Simulation summary

compound, symmetry, case, theory, remark, result
tetragonal P42/nmc Hf₀.₅Zr₀.₅O₂ with La substituting 6.25% of the cation sites and charge-compensating vacancies on 1.56% of the O sites, -, "epitaxially strained to the (111) plane of the polar phase at +3% biaxial strain, in its own lowest-energy orientation, single Hf₁₅Zr₁₅La₂O₆₃ SQS", r2SCAN+rVV10, "the tetragonal cell is distorted, and is tetragonal only on average", mean Bader charge of La 2.15 e; mean Bader charge of Hf 2.72 e; mean Bader charge of Zr 2.69 e; mean Bader charge of O -1.36 e
amorphous InGaZnO4 (cooled at 3 K/ps), -, "Zn atom (bonded to 4 O at 1.88 to 2.06 Å), defect-free, quenched sample 7", r2SCAN with semicore states, such values missed their lab check; a learned potential made the glass, quadrupole coupling C_Q of ⁶⁷Zn 25.4 MHz
diamond cubic Si, Fd-3m, "interstitial B, charge +1, no free-carrier scattering, 1e20 defects/cm³", r2SCAN + T-matrix and Boltzmann transport, this method missed its lab check on dopants that give free carriers, reduction of the lattice thermal conductivity at 300 K 31 %; added thermal resistivity at 300 K 2.7 m K/kW
SiCl₃F on Co/Si-terminated CoSi(100), -, -, optB88-vdW//rev-vdW-DF2, the same calculation in rev-vdW-DF2 missed its lab check, "adsorption energy (negative if bound) -0.67 eV; formation energy (against HF(g), SiH4(g), HCl(g) and H2(g)) -4.44 eV"